With PET-OMat-S+D3(BJ) (machine-learned potential), we obtain for Mg2SbP3 in Cmc2_1 a bulk elastic modulus of 58 GPa.